Cs2SrS2O8 in R-3m, rhombohedral | RS-DDH | computed energy gap: 9.51 eV